First-principles data

C6H4AgNO2 (P21/c, no. 14) by r2SCAN+rVV10 → elastic constant C11 22.1 GPa, elastic constant C12 14.2 GPa, elastic constant C13 22.9 GPa, elastic constant C22 216 GPa, elastic constant C23 13.6 GPa, elastic constant C33 26.3 GPa